Computed values

formula, space group, case, method, remark, result
Be2Hf, P6/mmm, "(11-20) surface, 9.4 Å film", TM, -, surface energy γ 3.0 J/m²
RhCo2NiAl4, R-3m, "(10-10) surface, 3.5 Å film", LDA, -, WF 4.4 eV
Ni2PdCo2(10-11) surface, R-3m, 6.6 Å film, TM, doubtful: it includes the strain energy of another functional's geometry, surface energy γ 2.7 J/m²
SnAg4Au4, I4/mmm, -, PBEsol, doubtful, D(E) averaged from about 0.2 eV below to about 0.2 eV above EF 0.247 states/eV per atom
HCrO2, Pc, "point defect Ni_Cr, 1 in 12", r2SCAN, -, net magnetic moment of the simulation cell (spin only) 0.011 μ_B; largest single-site spin moment (m_max) 2.537 μ_B
Sr4O3, P-43m, -, MACE-MPA-0 (machine-learned potential), -, isotropic aggregate VP 3.762 km/s; transverse acoustic velocity vT in polycrystalline form 2.090 km/s; elastic Debye temperature θD 228.6 K
In2Ag2TeS3, C2, -, PET-MAD-S 1.6 (machine-learned potential), -, transverse acoustic velocity vT in polycrystalline form 1.542 km/s; elastic Debye temperature θD 173.8 K
Al2NiIr2Ru3, P4/mmm, -, optB88-vdW, doubtful: it includes the strain energy of another functional's geometry, ΔHf -0.3 eV per atom
Sc4NS, C2/m, "(010) surface, 5.0 Å film", LDA, -, WF 3.2 eV
Al3In4As2Sb5, Cm, "point defect Pb_In (site 3 of 4), 1 in 12", r²SCAN+rVV10, -, energy of substitution 1.2 eV
Ni4Pt3Co2Fe3, Pm, "point defect Pd_Ni (next to 4 Fe, 5 Ni and 3 Pt), 1 in 8", PBEsol, -, D(E) averaged from about 0.4 eV below to about 0.4 eV above EF 0.840 states/eV per atom; spin polarization ratio near the Fermi energy -44.48 %; net magnetic moment of the simulation cell (spin only) 30.97 μ_B; largest single-site spin moment (m_max) 2.951 μ_B
HgCd6Se3Te4, Imm2, "point defect Sb_Te (site 1 of 4), 1 in 8", r2SCAN, -, a 4.478 Å; unit-cell edge length b 4.479 Å; c-axis length 45.24 Å; avg. dopant–NN distance (4 neighbors) 2.789 Å; ΔV_atom/V_atom -0.132 %
TaZrC(1 1 0) surface, C2/m, 9.1 Å film, r²SCAN+SOC, -, D(E) averaged from about 0.2 eV below to about 0.2 eV above EF 0.656 states/eV per atom
BiSF, P6_3mc, "point defect v_F×, 24-atom cell, from the pure elements", SCAN+rVV10, doubtful: it includes the strain energy of another functional's geometry, energy of formation 4.3 eV
OsOCl2, Immm, -, BEEF-vdW, -, D(E) averaged from about 0.2 eV below to about 0.2 eV above EF 0.227 states/eV per atom; average electron speed at the Fermi level 7.861 10⁵ m/s
ZnSr2GeN, P2_1/m, -, HSE06, doubtful: it includes the strain energy of another functional's geometry, ΔHf -0.5 eV per atom